Nb (space group Fm3̄m) / LDA / density of states within about 0.2 eV of the Fermi energy 1.490 states/eV per atom / ΔE vs. BCC 360.2 meV/atom
Ti2HfMoC4 (space group P2/m), +2.4% uniaxial strain along [001] / GGA-PBEsol / density of states within about 0.2 eV of the Fermi energy 0.394 states/eV per atom
rock-salt TiN, +1.5% [110] uniaxial strain / GGA-PBE / density of states within about 0.2 eV of the Fermi energy 0.431 states/eV per atom / average vF 6.911 10⁵ m/s / energy relative to the unstrained structure 2.709 meV/atom / axial stress under uniaxial loading (tensile positive) 6.443 GPa
PbGe₇ (space group Pmm2) / GFN1-xTB (tight binding) / density of states within about 0.2 eV of the Fermi energy 0.051 states/eV per atom / VRH shear modulus G 27.57 GPa / VRH Young's modulus 72.28 GPa
SrCaHfIrO₆ (space group I4̄), +1.5% [100] uniaxial strain / GGA-PBEsol / density of states within about 0.2 eV of the Fermi energy 0.450 states/eV per atom / spin polarization ratio near the Fermi energy -46.06 % / highest spin moment of any atom 0.513 μB / energy relative to the unstrained structure 1.350 meV/atom / axial stress under uniaxial loading (tensile positive) 2.422 GPa
fluorite-type PtIn₂ / GGA-PBE / density of states within about 0.2 eV of the Fermi energy 0.397 states/eV per atom / average vF 10.94 10⁵ m/s / Drude ħω_p (rms average over x, y and z) 7.550 eV / (ρλ)_avg over directions 9.770 10⁻¹⁶ Ω m²
CoNi₂ (space group P3̄m1), [11̄00], [0001] shear strain component = +6.75% / r²SCAN / density of states within about 0.2 eV of the Fermi energy 1.004 states/eV per atom / average vF 3.580 10⁵ m/s / spin polarization ratio near the Fermi energy -72.72 % / highest spin moment of any atom 1.919 μB / energy relative to the unstrained structure 10.07 meV/atom / shear component of the stress tensor 4.317 GPa
Cu₃Co (space group Fm3̄m), constrained to the Cu₃Al lattice / GGA-PBEsol / density of states within about 0.2 eV of the Fermi energy 1.494 states/eV per atom / average vF 1.697 10⁵ m/s / spin polarization ratio near the Fermi energy -76.49 % / highest spin moment of any atom 1.469 μB
ZrVN₂ (space group P4/mmm), P = 2.5 GPa / LDA / density of states within about 0.2 eV of the Fermi energy 0.712 states/eV per atom / spin polarization ratio near the Fermi energy 15.69 % / highest spin moment of any atom 0.331 μB
PdPt₃Ge₄ (space group Pm), +1.5% biaxial strain parallel to (010) / GGA-PBE / density of states within about 0.2 eV of the Fermi energy 0.272 states/eV per atom / energy relative to the unstrained structure 3.706 meV/atom / average in-plane stress (σxx + σyy)/2 (tensile > 0) 2.349 GPa
Ni₄MnAl₃ (space group Im3̄m) / GGA-PBE / density of states within about 0.2 eV of the Fermi energy 0.566 states/eV per atom / spin polarization ratio near the Fermi energy -22.67 % / highest spin moment of any atom 3.245 μB
ordered CdS₀.₄Se₀.₆ (space group C2/m) / GGA-PBEsol / density of states within about 0.2 eV of the Fermi energy 0.132 states/eV per atom
ordered Mg₀.₅Zn₀.₅ (space group Pm3̄m), P = 7.5 GPa / AM05 / density of states within about 0.2 eV of the Fermi energy 0.294 states/eV per atom / average vF 12.63 10⁵ m/s
Pd₅InAs (space group P4/mmm), +1% biaxial strain parallel to (001) / GGA-PBE / density of states within about 0.2 eV of the Fermi energy 0.192 states/eV per atom / energy relative to the unstrained structure 2.158 meV/atom / average in-plane stress (σxx + σyy)/2 (tensile > 0) 2.057 GPa
L10 TiGa / SCAN / density of states within about 0.2 eV of the Fermi energy 0.590 states/eV per atom / average vF 4.907 10⁵ m/s
VNbC₂ (space group P6̄m2) / GGA-PBEsol / density of states within about 0.2 eV of the Fermi energy 0.594 states/eV per atom / average vF 4.350 10⁵ m/s